DFT results

When the (010) face of orthorhombic BaCaZnAs₂ (barium calcium zinc arsenide) (space group Cmc2₁) (film thickness 8.5 Å) is calculated with mBEEF, the ionization potential is 2.36 eV.